Computed values

| Compound | Space group | Case | Method | Result |
|---|---|---|---|---|
| Rb4Pd2Se3S | Cm, No. 8 | - | r2SCAN+D3(BJ) | average electronic part of the relative permittivity 5.531; directionally averaged long-wavelength refractive index 2.352 |
| ScZn3AlO6 | R3m, No. 160 | - | HSE06 | calculated minimum direct energy gap 3.901 eV |
| LaAgCuZn3 | P-6m2, No. 187 | - | PET-MAD-S 1.6 (machine-learned potential) | formation energy from the elements -0.31 eV atom⁻¹ |
| TiIr2Cu | P4/mmm, No. 123 | - | r²SCAN | basal-plane resistivity due to electron-phonon scattering at room temperature 23.00 μΩ·cm; phonon-limited resistivity along the c axis at room temperature 43.78 μΩ·cm; λep 0.415; average distance an electron travels between collisions at room temperature 4.337 nm |
| ordered TlI0.5Cl0.5 | Amm2, No. 38 | - | rVV10 | hole conductivity effective mass (directional harmonic mean) 0.357 m_e; isotropic shear modulus μ (Hill approximation) 6.22 GPa; Young's modulus E in the Hill approximation 16.78 GPa; Hill-averaged Poisson ratio 0.348 |
| Sr2ThAg2S5 | C2/m, No. 12 | - | HSE06 | calculated density 5.310 g cm⁻³; mean nearest-neighbour distance 2.699 Å; cell parameter a 13.65 Å; b 4.106 Å; unit cell dimension c 10.07 Å; angle β between the conventional lattice vectors a and c 119.7 degrees |
| LiSb3O4Cl2 | Amm2 | +2% biaxial strain in the (100) plane | AM05 | E_strain 4.181 meV atom⁻¹; mean in-plane stress (negative in compression) 2.119 GPa |
| LaBr2Cl | Cmcm, No. 63 | - | LDA | formation energy from the elements -2.49 eV atom⁻¹ |
| dititanium nitride | P-31m, No. 162 | - | GGA-PBEsol | elastic stiffness coefficient c33 374.8 GPa; elastic stiffness coefficient c44 85.65 GPa; Hill-averaged Poisson ratio 0.289; polycrystalline P-wave velocity 8.356 km s⁻¹; isotropic aggregate VS 4.553 km s⁻¹; Debye temperature from elastic wave velocities 662.0 K |
| MgSn3 | I4/mmm, No. 139 | - | GGA-PBEsol | basal-plane resistivity due to electron-phonon scattering at room temperature 20.06 μΩ·cm; phonon-limited resistivity along the c axis at room temperature 16.70 μΩ·cm; λep 1.286; average distance an electron travels between collisions at room temperature 4.780 nm |
| CsCl-type cobalt monosilicide | Pm-3m, No. 221 | +6.75% shear, axes [001] and [110] | r2SCAN+SOC | net magnetic moment μ 0.45 μB/atom |
| MnZn3N | P4/mmm, No. 123 | - | PET-OMat-S (machine-learned potential) | mean atomic volume 13.5 A^3/atom |